When Al-doped Σ5 (001) twist grain boundary in fcc Ir (substituting on the most compressed Ir site, one solute atom per 0.74 nm²) is calculated with r2SCAN (remark: this method missed its lab check), the energy of the segregated solute minus that of the solute on a substitutional site in bulk Ir is -0.01 eV.